Simulation summary

Q: What does HISS give for LaOF (space group P4/nmm) (on the lattice of PrOF)?
A: The calculated band gap is 4.49 eV.

Task: estimate the EV93 result for wurtzite zinc selenide.
Answer: calculated band gap 2.02 eV
Experiment gives it a band gap of 2.8 eV (wurtzite, 0 K, direct).